DFT results

CoGe₃Y (space group I4mm, no. 107) was studied in r2SCAN, where its mean Bader atomic volume of yttrium equals 15.7 Å³, its mean Bader atomic volume of cobalt equals 14.4 Å³ and its mean Bader atomic volume of germanium equals 19.1 Å³.
LiO₈PaTa₂ (space group C2/m, no. 12) was studied in r2SCAN, where its mean Bader atomic volume of lithium equals 3.3 Å³, its mean Bader atomic volume of protactinium equals 15.5 Å³, its mean Bader atomic volume of tantalum equals 9.2 Å³ and its mean Bader atomic volume of oxygen equals 14.4 Å³.